| crystal | symmetry | system | functional | remark | result |
|---|---|---|---|---|---|
| Mg$_{2}$V$_{2}$O$_{7}$(001)/PbSe(110) | - | - | r2SCAN+rVV10 with HSE06 band edges | this method missed its lab check | conduction offset (film less substrate) 0.43 eV |
| AuBa$_{5}$Pd$_{2}$ | I4/mcm | - | r²SCAN | - | field gradient Vzz (Au) -16.2 ×10²¹ V/m²; field gradient's asymmetry (Au) 0.00 |
| weberite-type O$_{7}$TaY$_{3}$ | C222$_{1}$ | iron substitutional on tantalum | r2SCAN with HSE06 band edges | further charges may be stable | classical barrier to nonradiative capture (electron capture at charge -1) 0.37 eV |
| InMnPdRh | I$\bar{4}$m2 | - | r2SCAN+SOC | - | orbital moments (spins along c, Mn) 0.019 μB; orbital moments (spins along a, Mn) 0.017 μB |
| W2MoTe4Se2 | P3m1 | electrons | r2SCAN+SOC | The undoped crystal's own electrons and holes change the coefficient by 10 μV/K or more up to 10¹⁸ per cm³ at 300 K, up to 10¹⁹ at 600 K and up to 10²⁰ at 900 K, and the second set's often at heavier doping and lower temperature too. Those values hang on the gap, and on giving electrons and holes the same relaxation time. r2SCAN usually makes a gap too narrow. HSE06 gives these bands a gap of 0.38 eV | highest power factor over relaxation time (with a coefficient of at least 100 microvolt per K, 900 K) 13 ×10¹⁰ W/(m K² s) |
| Sr3AuSi2 | Pnma | 197Au Mössbauer spectrum | r²SCAN | - | quadrupole splitting (Au) 5.09 mm/s; field gradient Vzz (Au) 48.0 ×10²¹ V/m²; field gradient's asymmetry (Au) 0.04 |
| Ga$_{2}$PtZr | Cmcm | - | r²SCAN | - | field gradient Vzz (Pt) 15.7 ×10²¹ V/m²; field gradient's asymmetry (Pt) 0.25 |
| GePtSi | P2$_{1}$/c | - | r²SCAN | - | field gradient Vzz (Pt) 6.76 ×10²¹ V/m²; field gradient's asymmetry (Pt) 0.96; field gradient's asymmetry (Ge) 0.25 |
| SiO2 | P21/c | - | r²SCAN | - | rms displacement along one axis at 298 K (Si) 0.092 Å; rms displacement along one axis at 298 K (O) 0.133 Å |
| AcIrF7 | P21 | 193Ir Mössbauer spectrum | r²SCAN | - | quadrupole splitting (Ir) -6.82 mm/s; field gradient Vzz (Ir) -44.2 ×10²¹ V/m²; field gradient's asymmetry (Ir) 0.01 |
| B$_{4}$LaOs$_{4}$ | P4$_{2}$/n | Mössbauer signal from 189Os nuclei | r²SCAN | - | isomer shift against a source of ¹⁸⁹Ir (Os) -0.16 mm/s; quadrupole coupling (Os) 11.59 mm/s; field gradient Vzz (Os) 16.3 ×10²¹ V/m²; field gradient's asymmetry (Os) 0.86 |
| melt-quenched amorphous N-Si (42.9 at.% Si, balance N) | - | cadmium substitutional on silicon, mean across sites | HSE | this method failed its lab check in oxides; a learned potential made the glass | transition level above valence band (-1/-2) 1.11 eV; transition level below conduction band (-1/-2) 3.10 eV |
| ZnAs(010)/MgF$_{2}$(100) | - | - | r2SCAN+rVV10 with HSE06 band edges | - | valence offset (film less substrate) 6.47 eV; conduction offset (film less substrate) -2.25 eV |
| Ba5P3 | C2/m | - | r2SCAN+rVV10 | - | volume 35 Å³/atom |
| melt-quenched amorphous O$_{0.4545}$Si$_{0.3636}$N$_{0.1818}$ | - | carbon substitutional on nitrogen, mean across sites | HSE | this method failed its lab check in oxides; a learned potential made the glass; HSE06 spreads holes too much in silica | effective correlation energy U (charge 0) 2.14 eV |
| Ag$_{5}$F$_{8}$Pd | I$\bar{4}$ | - | r2SCAN shifted to the HSE06 gap | - | refractive index at 589 nm 0.98 |